We ran HSE06 on r2SCAN geometries on an O atom (bonded to 3 Ga; 2.39 Å from the defect) at an O vacancy holding one H (charge +1; as H on metal; the missing O was bonded to 2 Ga and 2 Zn; nearest metals Zn at 1.9 Å, Ga at 1.9 Å, Zn at 2.4 Å, Ga at 2.4 Å and Zn at 3.4 Å) in a-Ga-Zn-O (cation ratio Ga:Zn = 2:1) (remark: such values missed their lab check; a learned potential made the glass) and found that its C_Q (e²qQ/h) of ¹⁷O is 4.68 MHz.
We ran r2SCAN+rVV10 on the band of the Hf-O stretch of OH bonded to Hf and two La (mixed with the skeletal bend at La bonded to eight O; one mode per cell) at the reacting site after the step O-HfCl3* + H2O → O-HfCl2(OH)* + HCl (earlier: HfCl4 binds at O-H and loses Cl as HCl) on hydroxylated hexagonal La2O3(0001), with 10.0 OH per nm² (1.2 nm² cell) (remark: not checked against measurements; one of several forms of this termination; the product may have lower forms; less sure, as it couples to atoms that were held) and found that its surface-normal component of the infrared intensity per cell is 1.2 km/mol.
We ran DFT-r2SCAN on interstitial Ga near the interface in model 2 of a-SiO<sub>2</sub> on a-InGaZnO<sub>4</sub> (2.3 Å into the amorphous SiO2 from interface 2, bonded to 5 O at charge +3, bonded to 1 O at charge +1, Fermi level at the VBM of amorphous InGaZnO4, against α-Ga) (remark: one site in one model; not converged with the cell's size; an unsure charge correction; its depth differs with its charge; not checked against measurements) and found that its E<sub>form</sub>(q = +3) is -5.53 eV.
When an N atom (bonded to H and 2 C, and to Hf of the surface) of intact adsorbed HNMe2 on fluorinated (-111) face of monoclinic-phase HfO<sub>2</sub> carrying 18.3 fluorine atoms per square nanometer (at a coverage of 0.76/nm²) is calculated with r2SCAN on r2SCAN+rVV10 geometries (remark: the surface is metastable, as it has a lower form; a bond of the surface opens), the Bader charge on N in the ground state is -1.19 e, the final-state partial charge on N from Bader analysis, including the charge of the core hole is -1.19 e and the adsorbate's uptake of Bader electrons in response to core ionisation (overstates the charge transfer) is 0.18.
We ran HSE06 on r2SCAN geometries on an O atom (bonded to 3 In at 2.05 to 2.12 Å) in amorphous In-Ga-Zn oxide (In:Ga:Zn = 10:1:1) (defect-free, quenched sample 6) (remark: such values missed their lab check; a learned potential made the glass) and found that its C_Q (e²qQ/h) of ¹⁷O is 4.67 MHz.
When the band of the O-H stretch of OH bonded to Hf and Si (one mode per cell) at the reacting site before the step O-H* + O-Hf(OMe)3* → (O)2Hf(OMe)2* + MeOH (earlier: Hf(OMe)4 monomer binds at O-H and loses OMe as MeOH) on amorphous SiO<sub>2</sub> with 4.1 OH/nm² (computational cell 1.5 nm² in area) is calculated with DFT-PBEsol (remark: not checked against measurements; one small patch, and a learned potential made the glass), the surface-normal component of the infrared intensity per cell is 8.0 km/mol.
We ran r2SCAN+rVV10 on the band of the scissor of PH2 bonded to Ge (one mode per cell) at the reacting site after the step PH3(g) → PH2* + H* (at the two atoms of one dimer (bare Ge and bare Ge)) on clean Si(001)-(2×1) surface (computational cell 2.4 nm² in area) (remark: not checked against measurements; the product may have lower forms) and found that its surface-normal component of the infrared intensity per cell is 1.0 km/mol.
When the solute Co on the (0001) surface of Ru (P63/mmc) (unreconstructed, with the A step (close-packed, with a square microfacet), on the vicinal (01-19) surface with terraces 10.5 Å wide on average, between A and B steps in turn, one Co per 8.1 Å of step, with Co as an adatom on the terrace, in an hcp hollow) is calculated with DFT-PBEsol (remark: converged only to about 0.04 eV), the work function change relative to the clean surface is -0.14 eV.
We ran DFT-r2SCAN on a Ga atom (bonded to 5 O; 3.50 Å from the defect) at an O vacancy with two H 4.2 and 7.2 Å away (charge +2; as one H on metal and a hydroxyl; the missing O was bonded to 3 Ga; the metals nearest to the vacant site are Ga at 1.9 Å, Ga at 2.2 Å, Ga at 2.3 Å, Ga at 3.0 Å and Ga at 3.0 Å) in amorphous In-Ga oxide (In:Ga = 1:5) (remark: such values missed their lab check; a learned potential made the glass) and found that its C_Q(⁷¹Ga) is 16.0 MHz and its η (EFG) is 0.74.
When a free-standing 0.59 nm diameter [110] nanowire of TaN (Fm-3m) (8 atoms per repeat, as Ta4N4) is calculated with DFT-r2SCAN (remark: this method missed its lab check on elements' work functions; magnetic here, unlike the bulk, perhaps spuriously), the Φ is 3.92 eV.
When the reaction CoCl2* + CO(g) → CoCl2(CO)* at a top Co atom (originally bonded to 5 O) on bare CoO(100) surface (periodic surface cell, 1.42 nm² in area) is calculated with rev-vdW-DF2//r2SCAN+rVV10 (remark: not checked against measurements; a state may be metastable; another spin state is close in energy; its electronic state is in doubt), the reaction energy of ligand uptake is -1.42 eV.
When a Zn atom (bonded to 4 O at 1.89 to 2.09 Å) in a-In-Zn-O (cation ratio In:Zn = 5:1) (quenched sample no. 7, free of defects) is calculated with HSE06 on r2SCAN geometries (remark: such values missed their lab check; a learned potential made the glass), the ⁶⁷Zn NMR quadrupolar coupling parameter C_Q is 25.1 MHz.
When Sb_6 on clean MgO(100) (most stable structure located, not reacted with the substrate) is calculated with rev-vdW-DF2 (remark: the same calculation in r2SCAN+rVV10 missed its lab check), the binding energy per atom relative to isolated adatoms (positive = bound) is 1.82 eV, the binding energy per atom relative to free atoms (positive = bound) is 2.52 eV, the energy to split into supported clusters of 4 and 2 atoms is 0.99 eV and the energy to split into supported clusters of 3 and 3 atoms is 1.76 eV.
We ran LAK on r2SCAN geometries on an O atom (bonded to 3 Ga; 2.45 Å from the defect) at interstitial H (charge -1; as H on metal; nearest metals Ga at 1.7 Å, In at 1.8 Å, Ga at 2.7 Å, In at 3.1 Å and Ga at 3.3 Å) in a-In-Ga-O (cation ratio In:Ga = 1:1) (remark: such values missed their lab check; a learned potential made the glass; usually not the lowest form at this charge; includes a lasting rearrangement of the glass) and found that its C_Q (e²qQ/h) of ¹⁷O is 4.73 MHz.
When titanium trialuminide (I4/mmm, No. 139) (D0₂₂, (010)[100] shear, other stress components relaxed) is calculated with DFT-r2SCAN, the relative change in shear-plane spacing at 21% shear strain is 6.9 %, the relative change in shear-plane spacing at 24.5% shear strain is 8.9 % and the relative change in shear-plane spacing at 28% shear strain is 11.2 %.
We ran r2SCAN+rVV10 on the ligand transfer F* + GaCl3 → Cl* + GaFCl2, which hands Cl to a top In atom (originally bonded to 3 O and 3 F) on fluorinated bixbyite In<sub>2</sub>O<sub>3</sub>(111) with 3.4 F/nm² (periodic surface cell, 1.78 nm² in area) and found that its net Bader charge on the reacting In atom at the saddle point is 1.96 e, its net Bader charge on the reacting F atom at the saddle point is -0.79 e, its net Bader charge on the reacting Ga atom at the saddle point is 1.84 e and its net Bader charge on the reacting Cl atom at the saddle point is -0.61 e.